First-principles data

r2SCAN+rVV10 predicts that CuTeY2 (Cmcm, #63) has a mass density of 6.08 g/cc, an energy relative to competing phases of 45 meV per atom, a cohesive energy per atom of 4.71 eV atom⁻¹ and a DOS at the Fermi level of 0.45 per eV per atom.
r2SCAN gives Cu3Zr4 (I4/mmm, #139) a mass density of 7.25 g/cc, an energy relative to competing phases of 30 meV per atom, a cohesive energy per atom of 5.04 eV atom⁻¹ and a DOS at the Fermi level of 0.65 per eV per atom.
r2SCAN+rVV10 predicts that Ge2O6Zr (P42/mnm, #136) has a mass density of 5.89 g/cc, an energy relative to competing phases of 130 meV per atom and a cohesive energy per atom of 5.89 eV atom⁻¹.
PBEsol predicts that AsSc3Te2 (C2/m, #12) has a mass density of 5.62 g/cc, an energy relative to competing phases of 41 meV per atom and a DOS at the Fermi level of 0.55 per eV per atom.
r2SCAN predicts that Ba2CuO4Sc (P4/mmm, #123) has a mass density of 5.47 g/cc, an energy relative to competing phases of -40 meV per atom and a cohesive energy per atom of 5.70 eV atom⁻¹.
r2SCAN+D4 predicts that ordered HfSe1.5S1.5 (Pm, #6) has a mass density of 6.31 g/cc and an energy relative to competing phases of 67 meV per atom.
r2SCAN gives Ge4La3Pd7 (C2/m, #12) a mass density of 8.97 g/cc, an energy relative to competing phases of 34 meV per atom, a cohesive energy per atom of 4.85 eV atom⁻¹ and a DOS at the Fermi level of 0.48 per eV per atom.
Experiment gives OsSi2 (Cmce) a density of 9.66 g/cm³ (orthorhombic). r2SCAN predicts that OsSi2 (Cmce, #64) has a mass density of 9.66 g/cc, an energy relative to competing phases of -105 meV per atom and a cohesive energy per atom of 6.30 eV atom⁻¹.